gaseous TaCl5(C2H4), name: pentachloro(ethylene)tantalum / binary-encounter-Bethe (BEB) theory on G0W0 levels//ωB97X-D3(BJ) (remark: not checked against measurements) / ionization rate constant Kiz for Maxwellian electrons at Te = 2 eV: 5e-16 m³/s / ionization rate constant Kiz for Maxwellian electrons at Te = 3 eV: 4.9e-15 m³/s / ionization rate constant Kiz for Maxwellian electrons at Te = 5 eV: 3.6e-14 m³/s / ionization rate constant Kiz for Maxwellian electrons at Te = 10 eV: 1.9e-13 m³/s